1. gas-phase EI fragmentation pathway TiClI + e⁻ → TiCl + I⁺ + 2e⁻: PBE0-D3(BJ)//ωB97X-D3(BJ) (remark: not checked against measurements; includes a large, rough spin-orbit shift) thermochemical threshold energy at 0 K 13.92 eV